Calculated properties

DFT-r2SCAN run on tetragonal ScCd2Sn in No. 123 finished: field gradient Vzz (Sc) = 0.61 ×10²¹ V/m², field gradient's asymmetry (Sc) = 0.00, quadrupole coupling size (Sc) = 3.26 MHz, highest NQR line (Sc) = 0.699 MHz, field gradient Vzz (Cd) = 5.38 ×10²¹ V/m², field gradient's asymmetry (Cd) = 0.70
DFT-r2SCAN run on tetragonal Mn5NiRh4 in No. 123 finished: site moments (Ni) = 0.99 μB
DFT-r2SCAN run on monoclinic Hf4GeAs7 in No. 6 finished: electrons per atom (filled shells, Hf 5d) = 3.1, band centre from the Fermi level (filled shells, Hf 5d) = -3.17 eV, electrons per atom (filled shells, Ge 4s) = 1.4, band centre from the Fermi level (filled shells, Ge 4s) = -8.51 eV, electrons per atom (filled shells, Ge 4p) = 2.7, electrons per atom (filled shells, As 4s) = 1.6
r2SCAN+rVV10 run on monoclinic K3Ce2TmS6 in No. 12 (remark: 4f levels left out) finished: energy above hull = 9 meV/atom, density = 3.91 g/cm³, net moment without the 4f moments of Tm = 0.00 μB per formula unit
DFT-r2SCAN run on tetragonal Ba2PdCuN in No. 123 finished: computed band gap = 0.0 eV
DFT-HSE06 run on Sb2OS2 in C2/m finished: computed band gap = 1.9 eV
DFT-r2SCAN run on rhombohedral YSc5 in No. 155 finished: resistivity times mean free path along worst axis = 29.6 ×10⁻¹⁶ Ω m², spin polarisation of current = 13 %
DFT-r2SCAN run on monoclinic CsTb(CO3)2 in No. 15 finished: electron density of states mass = 1.2 m_e, effective density of conduction states at 300 K = 3.2e+19 per cm³, distance to the next conduction band = 0.24 eV, hole mass = 3.5 m_e, hole density of states mass = 5.9 m_e, effective density of valence states at 300 K = 3.6e+20 per cm³